Calculated properties

compound; space group; method; mean Bader basin volume V_Bader of Ca [Å³]; mean Bader basin volume V_Bader of La [Å³]; mean Bader basin volume V_Bader of Au [Å³]
Au2Ca3La2; No. 12; r2SCAN; 18.3; 40.6; 44.9